At the r2SCAN level, a neutral Se vacancy in AgInSeO5 [C2/c] (32-atom cell, from the pure elements) (remark: doubtful: two programs disagree under PBEsol) shows an energy of formation of 7.28 eV.

According to HSEsol, Ir_Cu in infinite-layer CaCuO2 (sublattice concentration 1/8) has a net magnetic moment of the simulation cell (spin only) of 2 μ_B and a maximum spin magnetic moment on a single atom of 0.655 μ_B.